DFT results

We ran DFT (r2SCAN) on tetragonal Cd₄SeTe₃ (P4̄m2) and found that its hole eff. mass (directional harmonic avg.) is 0.217 m_0, its Hill shear modulus is 14.36 GPa, its Hill Young's modulus EH is 38.75 GPa, its C11 is 66.99 GPa and its C12 is 25.53 GPa.

When monoclinic Ga₂PAs (Pm) is calculated with GLLB-SC, the hole eff. mass (directional harmonic avg.) is 0.195 m_0.

We ran mBJ on orthorhombic CsLuTi₂O₆ (Amm2) (under an applied pressure of 6 GPa) and found that its hole eff. mass (directional harmonic avg.) is 1.570 m_0.

When tetragonal Pb₂ZrTiO₆ (I4mm) is calculated with vdW-DF-cx, the hole eff. mass (directional harmonic avg.) is 0.491 m_0.

We ran GLLB-SC on Ge2SSe (Pmn21) (-1.5% biaxial strain in the (010) plane) and found that its hole eff. mass (directional harmonic avg.) is 0.269 m_0.

When tetragonal BaSrZr₂O₆ (P4/mmm) (shear strain of +1.8% between the [100] and [001] directions) is calculated with DFT (PBEsol) (remark: doubtful), the hole eff. mass (directional harmonic avg.) is 1.227 m_0.

We ran DFT (PBEsol) on orthorhombic GaAlPAs (Pmm2) (-0.8% [010] uniaxial strain) and found that its hole eff. mass (directional harmonic avg.) is 0.216 m_0, its elastic strain energy is 0.546 meV per atom and its applied uniaxial stress (σ > 0 for tension) is -0.976 GPa.

We ran DFT (LDA) on rhombohedral Sr₃MgPtO₆ (R3̄c) (-0.8% [11̄00] uniaxial strain) (remark: doubtful: the differences between the cells may be largely numerical noise or rounding) and found that its hole eff. mass (directional harmonic avg.) is 1.681 m_0.

We ran DFT (PBEsol) on trigonal CaZn₂P₂ (P3̄m1) ((0001) in-plane biaxial strain of +1%) and found that its hole eff. mass (directional harmonic avg.) is 0.250 m_0, its elastic strain energy is 1.858 meV per atom and its mean in-plane stress σ∥ (positive = tensile) is 1.739 GPa.

We ran DFT (PBE) on half-Heusler ScNiSb (remark: doubtful: the gap is so narrow that the bands may be inverted) and found that its hole eff. mass (directional harmonic avg.) is 0.341 m_0.

We ran DFT (PBE) on hexagonal BeSc₂P₂S (P6̄m2) and found that its hole eff. mass (directional harmonic avg.) is 0.399 m_0.

We ran PBE+D3(BJ) on monoclinic Ga₃SeS₂ (C2/m) (+1.6% biaxial strain in (010), no Poisson relaxation) and found that its hole eff. mass (directional harmonic avg.) is 0.355 m_0, its elastic strain energy is 2.674 meV per atom and its mean in-plane stress σ∥ (positive = tensile) is 1.133 GPa.

When monoclinic In₃AlO₆ (Cm) is calculated with DFT (PBE) (remark: doubtful), the hole eff. mass (directional harmonic avg.) is 3.111 m_0.

When rock-salt LiCl (Fm-3m) (at 6 GPa) is calculated with PW91 (remark: doubtful), the hole eff. mass (directional harmonic avg.) is 1.048 m_0.

We ran GLLB-SC on zinc-blende SiGe (F4̄3m) ((001) in-plane biaxial strain of +1.5%) and found that its hole eff. mass (directional harmonic avg.) is 0.134 m_0.

We ran DFT (PBEsol) on monoclinic Ga₄SiO₈ (C2/m) (under an applied pressure of 1.5 GPa) (remark: doubtful) and found that its hole eff. mass (directional harmonic avg.) is 3.969 m_0.

When orthorhombic KLaHfTiO₆ (Pmm2) ((100) in-plane biaxial strain of +2.4%) is calculated with DFT (PBEsol) (remark: doubtful), the hole eff. mass (directional harmonic avg.) is 1.855 m_0 and the elastic strain energy is 12.27 meV per atom.

When a sheet of In2SeS (+4% uniaxial strain in its plane, at right angles to a shortest lattice vector, other dimensions held) is calculated with DFT (PBEsol) (remark: doubtful), the hole eff. mass (directional harmonic avg.) is 2.781 m_0.

We ran DFT (PBEsol) on a free-standing 2D crystal of AgBP₂S₆ (isotropic in-plane strain of -1.5%) and found that its hole eff. mass (directional harmonic avg.) is 0.872 m_0.

When orthorhombic Sn₂ZrSiO₆ (Amm2) is calculated with DFT (PBEsol), the hole eff. mass (directional harmonic avg.) is 0.437 m_0.

When Zn2SSe (P3m1) (+3% biaxial strain in the (0001) plane, other dimensions held) is calculated with AM05, the hole eff. mass (directional harmonic avg.) is 0.354 m_0.

When rhombohedral Mg₂TiZrO₆ (R3) is calculated with DFT (PBEsol) (remark: doubtful), the hole eff. mass (directional harmonic avg.) is 2.671 m_0.

We ran r2SCAN+D3(BJ) on Cd6HgTe7 (R3m) and found that its hole eff. mass (directional harmonic avg.) is 0.177 m_0.

We ran DFT (r2SCAN) on rhombohedral Al₄C₃ ((0001) in-plane biaxial strain of +1.5%) and found that its hole eff. mass (directional harmonic avg.) is 0.734 m_0, its elastic strain energy is 6.738 meV per atom and its mean in-plane stress σ∥ (positive = tensile) is 6.356 GPa.

We ran PBEsol+D3 on monoclinic GaAl₂N₂P (P2₁) (+2% [100] uniaxial strain) and found that its hole eff. mass (directional harmonic avg.) is 0.462 m_0.

We ran DFT (PBE) on tetragonal NaLiH₂ (P4/mmm) (+2% biaxial strain in (001), no Poisson relaxation) and found that its hole eff. mass (directional harmonic avg.) is 0.718 m_0, its elastic strain energy is 1.879 meV per atom and its mean in-plane stress σ∥ (positive = tensile) is 1.248 GPa.

We ran DFT (PBEsol) on YNbO4 (P-4m2) and found that its hole eff. mass (directional harmonic avg.) is 1.335 m_0.

We ran GLLB-SC on trigonal GaBP₂ (P3m1) and found that its hole eff. mass (directional harmonic avg.) is 0.335 m_0.

When marcasite-type RuP2 (Pnnm) is calculated with DFT (r2SCAN) (remark: doubtful), the hole eff. mass (directional harmonic avg.) is 0.340 m_0.

We ran DFT (r2SCAN) on orthorhombic BaSi₆N₈ (Imm2) ((100) in-plane biaxial strain of -0.5%) and found that its hole eff. mass (directional harmonic avg.) is 1.744 m_0, its elastic strain energy is 0.837 meV per atom and its mean in-plane stress σ∥ (positive = tensile) is -1.961 GPa.

When Ge4Se3Te (Pm) is calculated with SCAN, the hole eff. mass (directional harmonic avg.) is 0.374 m_0.

When BaSr3F8 (Pm-3m) is calculated with GLLB-SC, the hole eff. mass (directional harmonic avg.) is 1.384 m_0.